Within r²SCAN+rVV10, Ag_2 cluster on monolayer MoS2 (lowest-energy 3D or upright configuration) is found to have a shortest intracluster Ag–Ag distance of 2.54 Å, a d_min to surface S of 2.51 Å, a Q_Bader of the cluster of 0.13 e, a net Hirshfeld spin moment of the cluster of 0.0 μB and a cluster/support interaction energy with the isolated cluster kept at its adsorbed geometry (positive for attraction) of 0.84 eV.
Within r²SCAN+rVV10, Ag_3 on TiN(111) whose next N layer is fully replaced by F (energetically preferred flat adsorption geometry) (remark: an idealized termination) is found to have a shortest intracluster Ag–Ag distance of 2.66 Å, a d_min to surface F of 2.78 Å, a Q_Bader of the cluster of 0.67 e, a net Hirshfeld spin moment of the cluster of 0.0 μB and a cluster/support interaction energy with the isolated cluster kept at its adsorbed geometry (positive for attraction) of 0.80 eV.